Task: estimate the PBE result for a sheet of CoPd5Br2.
Answer: electron work function 4.96 eV

Q: What does PBE give for an isolated sheet of NiSb2Te4 (+1% biaxial strain in its plane)?
A: The electron work function is 4.29 eV.